| Formula | System | Functional | Remark | Initial-state chemical shift of the In 1s binding energy from its mean in the defect-free film [eV] | Initial-state In 1s core-level binding energy shift relative to the same atom in the defect-free structure [eV] |
|---|---|---|---|---|---|
| amorphous oxide with a metal composition of In:Ga:Zn = 2:3:1 | In atom (bonded to 5 O; to 6 O without the defect; 3.68 Å from the defect) at interstitial H (charge -1; as a hydroxyl; nearest metals Ga at 2.1 Å, Ga at 2.3 Å, In at 2.4 Å, Zn at 2.7 Å and Zn at 3.2 Å) | r²SCAN | not checked against measurements; a learned potential made the glass; the structure isn't a minimum in HSE06; metals trap two of the electrons, and in HSE06 such forms are almost never as stable as charge +1; without the cell's charged background, about 0.2 eV higher per unit of positive charge; with the core hole its sign may differ | 0.03 | -0.02 |